Crystal; Space group; Case; measured; Theory; Calculated E_gap [eV]
Sc₅Ni₄Zn(110); P4/mmm; 6.7 Å thick; -; hybrid DFT (HSE06); 0.00
Ir4Al; I4/m; (110) surface, 8.5 Å film; -; r2SCAN+SOC; 0.00
TaPd₃(100); Pmmn; 4.5 Å thick; -; hybrid DFT (HSE06); 0.00
Ti₂NbRu₃; -; (110) slab, slab thickness ca. 9 Å, Miller indices {110} in the underlying cubic lattice, Ir substitution at the outermost Ru positions; -; HISS; 0.00
ScMnRh₂(110); Fm3̄m; 8.7 Å thick; -; DFT (r2SCAN); 0.00
LaPd₂Ga(112̄0); R3̄m; 13.1 Å thick; -; r2SCAN+SOC; 0.00
HfTaS₂Se₂; P2/m; nanosheet, 2-layer-thick film; -; r2SCAN+rVV10; 0.00
MgIrGe; P-62m; (10-10) surface, 22.8 Å film; -; DFT (r2SCAN); 0.00
Ba₂MgBi₂; Cmc2₁; -; -; HSEsol; 0.89
Na₂Pb₂S₃; C2/m; -; -; HSE12s; 1.88
Ta₂MoFe(110); Fm3̄m; 4.4 Å thick; -; DFT (LDA); 0.00
BaRuP(101); P4/nmm; 7.4 Å thick; -; optB88-vdW; 0.00
Mg₄ZnS₄Te; Cm; -; -; hybrid DFT (HSE06); 2.17
Zr₄N; -; (110) slab, ≈11-Å-thick layer; -; DFT (r2SCAN); 0.00
TiWSi; Pnma; -; -; DFT (PBEsol); 0.00
Y₂IrIn(110); P4/mmm; 4.9 Å thick; -; BEEF-vdW; 0.00
LuTaO₄ (lutetium tantalate); C2/m; (001) surface plane, 13.4 Å thick; -; HSEsol+SOC; 4.98
RhPt₂B; Pmmn; -; -; HSE12s; 0.00
Mo2WPt6Cu2Ni; Amm2; -; -; hybrid DFT (HSE06); 0.00
LaAuZn₂(001); Cmcm; 10.1 Å thick; -; hybrid DFT (HSE06); 0.00
P (phosphorus); P3̄m1; -; P (A17, Cmce): band gap 0.3 eV; rev-vdW-DF2; 0.00
CsBH₄ (caesium borohydride); F4̄3m; (001) surface plane, 14.4 Å thick; -; hybrid DFT (HSE06); 6.67
NiBi (nickel bismuthide); Cmcm; -; NiBi (B8_1, P63/mmc): band gap 0 eV (a metal, no gap); HSE03+SOC; 0.00
La₂Ta₂O₅Se₂(101); I4/mmm; 12.0 Å thick; -; hybrid DFT (HSE06); 0.00
Au₄Cu₄In(100); I4/m; 4.0 Å thick; -; DFT (r2SCAN); 0.00
Rb₂NiH₄(100); I4/mmm; 8.8 Å thick; -; hybrid DFT (HSE06); 2.72
Ru₂ZnAl₃(101); P4/mmm; 11.7 Å thick; -; HISS+SOC; 0.00
LaPtPdIn(112̄0); P6̄m2; 11.5 Å thick; -; HSE03; 0.00
Ga3Al2NP4; Cm; (010) surface, 5.6 Å film; -; hybrid DFT (HSE06); 1.45
Mg₃MoN₄(110); C2/m; 11.2 Å thick; -; DFT (r2SCAN); 2.02
Sr₂Ca(110); I4/mmm; 8.7 Å thick; -; AM05; 0.00
Al₁₂Si(001); Im3̄; 11.4 Å thick; -; r2SCAN+D3(BJ); 0.00